non-crystalline In–Ga–Zn oxide with [In]:[Ga]:[Zn] = 1:4:1, O atom (bonded to 1 In and 2 Ga; 3.86 Å from the defect) at interstitial H (charge +1; as a hydroxyl; nearest metals Ga at 2.4 Å, Ga at 2.4 Å, Ga at 2.8 Å, Zn at 3.0 Å and Ga at 3.1 Å) by LAK on r2SCAN geometries (remark: such values missed their lab check; a learned potential made the glass) => nuclear quadrupole coupling constant C_Q of ¹⁷O 3.40 MHz
Be-substituted rocksalt MgO (6 Be_Mg per 16-f.u. cell), lowest arrangement found, stress-free, space group P1, pseudocubic axes a ≤ b ≤ c, single domain at 0 K and fixed strain by DFT-PBEsol (remark: the same calculation in r2SCAN+rVV10 missed its lab check; the rock-salt cell is probably only metastable; the rock-salt cell is far from its ideal form; r2SCAN+rVV10 misses the rise in permittivity seen in real (Be,Mg)O films) => isotropic average of the static dielectric tensor 13.0, static permittivity parallel to the c axis 24.4
the reaction Ni(tmeda)(CH3)Cl* → Ni(tmeda)Cl* + CH3* on Ni(111), tmeda: tetramethylethylenediamine by optB88-vdW//rev-vdW-DF2 (remark: the same calculation in rev-vdW-DF2 missed its lab check; the barrier may be far too high, as the path may not begin at the reactant's lowest pose; the saddle is mainly another motion than the bond's breaking; further bonds break past the saddle) => reaction barrier measured from the adsorbed reactant 0.65 eV
transition state of the gas-phase abstraction Sc(Me-amd)3 + CH3 → Sc(CH3NC(CH2)NCH3)(Me-amd)2 + CH4, doublet path; Me-amd: N,N'-dimethylacetamidinate by ωB97X-D3(BJ) => magnitude of the imaginary vibrational frequency 1761 cm^-1, sum of Hirshfeld charges on the atoms of the first reactant -0.02 e, N_α − N_β on the first reactant fragment 0.47
α-cristobalite SiO₂(101) slab with single (Q3) silanols at a coverage of 4.9 nm⁻², N atom (in C6H20N4Ta; bonded to 2 C and Ta; one of 2 alike) of the adsorbed product of the step O-Ta(NMe2)4* + NH3 → O-Ta(NH2)(NMe2)3* + HNMe2 (earlier: Ta(NMe2)5 binds at O-H and loses NMe2 as HNMe2), coverage 0.61 per nm² by PBEsol ΔSCF on r2SCAN+rVV10 geometries (remark: not checked against measurements; the product may have lower forms) => shift of the N 1s binding energy relative to N bonded to 2 C and Ta in gaseous Ta(NMe2)5, mean over 5 alike atoms 0.80 eV
HfO2 (Pca21), N on O's site next to Sc on Hf's site, charge +3, spin 1/2, on the O site with 3 Hf at a mean 2.10 Å, about C1 symmetry, nucleus: O with 1 N at 1.35 Å, 1 Sc at 2.27 Å and 2 Hf at 2.30 to 2.43 Å, 1.35 Å from the atom with the most spin by DD-PBE0 on HSE06 geometries (remark: the electron may be partly the host's own) => ¹⁷O Fermi contact term -17.3 MHz, A_dip(¹⁷O) (A∥ = A_iso + 2A_dip) -26.7 MHz, ¹⁷O NQCC -12.5 MHz, site spin magnetisation (Voronoi-cell integration) 0.144 electrons
bare β-Mo₂N(001), ordered monolayer of the amine C8H19N (R-NH2 → RNH2*, R = octyl), 5.54 molecules per nm², 1 per cell by r2SCAN+rVV10 on rev-vdW-DF2 geometries (remark: not checked against measurements; r2SCAN+rVV10's magnetism here may be an artefact) => work function of the bare surface 3.81 eV
zinc-blende BP, Na substitutional on B (Na_B), charge +1, 1 unpaired electron, Na relaxed off the site, no free-carrier scattering, 1e20 defects/cm³ by r2SCAN + T-matrix and Boltzmann transport (remark: this method missed its lab check on dopants that give free carriers; leaves out scattering by the defect's spin or reorientation; rough, as its spin state depends on the k-points; rough, as an atom is too loosely held to be harmonic; its structure depends on the supercell's size) => lattice thermal conductivity (T = 300 K, boundary mean free path Λ_b = 20 nm) 25.0 W/(m·K), lattice thermal conductivity (T = 300 K, boundary mean free path Λ_b = 100 nm) 52.4 W/(m·K), lattice thermal conductivity (T = 300 K, boundary mean free path Λ_b = 1000 nm) 84.9 W/(m·K)
a shorted capacitor of monoclinic (P21/c) Hf0.5Zr0.5O2 (001) between RuAl(110) electrodes, 8 cation planes thick, ordered alloy, clamped to the polar phase's lattice, twofold axis a along the polar phase's long axis, CsCl-type RuAl strained to fit the film, abrupt single-domain model by LDA on r2SCAN+rVV10 geometries (remark: not checked against measurements) => magnitude of E_⊥ in the film 0.0 MV/cm
reaction Si₂Cl₆* → SiCl₂SiCl₃* + Cl* on Ni-terminated δ-Ni₂Si(100) (axes b < a < c) precovered with 13.4 Si per nm², 1.05 nm² cell by harmonic transition-state theory on RPBE//rev-vdW-DF2 (remark: the saddle is mainly another motion than the bond's breaking; may be too fast, as any rise to the separated fragments isn't counted; the reactant is unbound in this method, so this means little) => base-10 logarithm of the forward reaction rate constant in s⁻¹ at 200 °C 3.1, base-10 logarithm of the forward reaction rate constant in s⁻¹ at 300 °C 4.7, base-10 logarithm of the forward reaction rate constant in s⁻¹ at 400 °C 5.8
gas-phase reaction of (η5-C5H5)In with HCl to form InCl and C5H6 by transition-state theory with Eckart tunneling on CCSD(T)//ωB97X-D3(BJ) (remark: the same calculation in ωB97M-V missed its lab check on rates; its basis overbinds saddles with such heavy atoms, so the barrier is probably too low) => log10 of the high-pressure-limit rate constant (cm³ molecule⁻¹ s⁻¹) at 100 °C -19.6, log10 of the high-pressure-limit rate constant (cm³ molecule⁻¹ s⁻¹) at 200 °C -18.2, log10 of the high-pressure-limit rate constant (cm³ molecule⁻¹ s⁻¹) at 300 °C -17.2, log10 of the high-pressure-limit rate constant (cm³ molecule⁻¹ s⁻¹) at 400 °C -16.5
amorphous In-Zn-O with In:Zn = 1:2, Zn atom (bonded to 3 O; to 4 O without the defect; 1.70 Å from the defect) at an O vacancy (charge 0; the missing O was bonded to 3 Zn; nearest metals Zn at 1.5 Å, Zn at 1.7 Å, Zn at 1.7 Å, Zn at 2.9 Å and Zn at 3.2 Å) by LAK on r2SCAN geometries (remark: such values missed their lab check; a learned potential made the glass) => C_Q(⁶⁷Zn) -21.7 MHz
a-InGaZnO₄ (cooling rate 3 K/ps), O atom (neighbours Ga at 1.77 Å (which has 3 O), Zn at 1.96 Å (4 O), In at 2.19 Å (5 O); 3.48 Å from the defect) at an O vacancy (charge +2; the missing O was bonded to 1 Ga and 2 Zn; nearest metals Zn at 2.2 Å, Ga at 2.7 Å, Zn at 2.8 Å, Zn at 3.0 Å and Ga at 3.5 Å) by DFT (r2SCAN) (remark: such values missed their lab check; a learned potential made the glass; includes a lasting rearrangement of the glass) => nuclear quadrupole coupling constant C_Q of ¹⁷O -4.27 MHz, EFG asymmetry parameter η 0.46
Ag (Fm-3m), Be on Ag's site by RPBE on r2SCAN geometries (remark: not checked against measurements) => dissolution energy of Be, referenced to bulk Be 1.08 eV
NbAl₃ (#139), dissolved Ir, rich limits set by the pure elements or spontaneous vacancies, ignoring other compounds by PBEsol on r2SCAN geometries (remark: the same calculation in r2SCAN missed its lab check) => equilibrium E_a for Al-vacancy-assisted diffusion from the ground-state site, Nb-rich 3.71 eV, activation energy for Al-vacancy-mediated diffusion at equilibrium under Al-rich conditions, referenced to the most stable site 5.60 eV
the gas-phase ligand exchange TaH2Br3 + AlH3 → TaH3Br2 + AlH2Br by CCSD(T)//ωB97X-D3(BJ) (remark: not checked against measurements; its basis overbinds saddles with such heavy atoms, so the barrier is probably too low) => TS enthalpy at 298 K relative to separated reactants (singlet pathway, step 1 of 2) -117.5 kJ/mol
H/Si(100)-(2×1) (two H per dimer, one on each atom), one impact of a neutral 25 eV Kr atom, incident along the normal, aimed at a point 0.1 Å from the highest Si atom, on a line that passes 0.58 Å from H 1.4 Å above the top and 0.10 Å from Si at the top, slab at 0 K, depths below the host's highest atom, negative above it by r2SCAN molecular dynamics (remark: one trajectory, not a mean) => potential energy change at 48.9 fs 8.81 eV, potential energy change at 66.6 fs 8.53 eV, potential energy change at 148 fs 20.14 eV, potential energy change at 268.8 fs 15.49 eV, potential energy change at 322.9 fs 14.62 eV, potential energy change at 395.4 fs 13.99 eV
interstitial O near the interface of Al2O3 on cation-terminated In0.5Ga0.5As(001), 6.0 Å into the In0.5Ga0.5As from interface 2, the lower cation-terminated (001) face of In0.5Ga0.5As against Al2O3, bonded to 1 As + 1 Ga + 1 In at charge +2, bonded to 2 Ga + 2 In at charge -2 by hybrid DFT (HSE06) (remark: one site in one model; one charge is only metastable; its depth differs with its charge; this method missed its lab check) => +1/0 trap level above the In₀.₅Ga₀.₅As valence band edge -0.14 eV, thermodynamic transition level (+1/0), energy below the conduction band edge of In₀.₅Ga₀.₅As 0.66 eV, +1/0 CTL referenced to the VBM of amorphous Al₂O₃ 1.75 eV, E_CBM(a-Al₂O₃) − ε(+1/0) 3.69 eV, 0/-2 trap level above the In₀.₅Ga₀.₅As valence band edge 1.08 eV, thermodynamic transition level (0/-2), energy below the conduction band edge of In₀.₅Ga₀.₅As -0.56 eV
reaction Mo(N(CH3)2)4* → Mo(N(CH3)2)3* + N(CH3)2* on Mo(321) precovered with 5.4 CH3 per nm², 1.67 nm² cell by r2SCAN+rVV10//rev-vdW-DF2 (remark: the same calculation in rev-vdW-DF2 missed its lab check on clean surfaces' barriers; the layer rearranges into a higher form than its reference, and a lower one may exist; the search may have missed a lower arrangement of the layer) => reaction barrier measured from the adsorbed reactant 0.08 eV, TS energy vs. gas-phase reactant -2.48 eV
NO adsorbed on Si0.5Ge0.5(100), with OH on each dimer's Si and H on its Ge, on alternate sides of the row, coverage 0.82 per nm², reacted: its N on 1 Ge and 1 Si, inserted into a surface bond, and in the surface 1 Ge-Si bond opened by RPBE-D3//r2SCAN+rVV10 (remark: not checked against measurements; one random arrangement of the alloy; other products may be lower) => energy of reactive adsorption from the gas phase, negative for exothermic adsorption -1.17 eV
initially clean InP(110) after adsorption of 2.7 N atoms per nm², reaction NH3(g) → N(surface) + 3/2 H2(g), 1.47 nm² cell by RPBE//r2SCAN+rVV10 (remark: r2SCAN+rVV10 missed its lab check on metals; a rebuilt layer, which a real surface needn't reach) => mean ΔE_rxn from zero up to this coverage 1.28 eV
atomic C adsorbed on Si/Ti-terminated Ti5Si3(0001) by r2SCAN+rVV10//rev-vdW-DF2 (remark: the same calculation in rev-vdW-DF2 missed its lab check; run without spin, with rev-vdW-DF2's change with spin added; the program warned about an electronic state; an adsorbed atom has sunk below the surface) => formation energy w.r.t. CH₄(g) + H₂(g) -1.35 eV
luzonite Ga₃AlAs₄ (#215), interstitial Fe atom (Feᵢ), an ordered alloy by hybrid DFT (HSE06) (remark: a lower state may be missing; a charge may not be stable; this method missed its lab check on levels) => zero-phonon transition energy for electron capture by the q = +2 defect 1.44 eV, relaxation energy for electron capture in charge state +2 0.31 eV, luminescence band maximum for radiative capture of an electron by the defect with charge +2 1.13 eV, emission bandwidth at room temperature for electron capture by a center of charge +2 0.30 eV
m-ZrO₂, Cd substitutional on Zr (Cd_Zr), net spin 0 μB at charge 0 and 1 μB at charge -1 by DD-r2SCAN (remark: one charge is never the lowest (negative U)) => trap level E_t − E_v (-/0) 1.84 eV, trap depth E_c − E_t (-/0) 4.17 eV